Calculated properties

Crystal	System	Theory	Harmonic wavenumber (64-site cell, one k-point) [cm-1]
gallium arsenide (GaAs)	vacancy–H complex (V_Ga–H_i), charge -2, C3v symmetry, local vibrational mode: the highest of 2, mainly a stretch of As-H	RPBE at r²SCAN's lattice	2071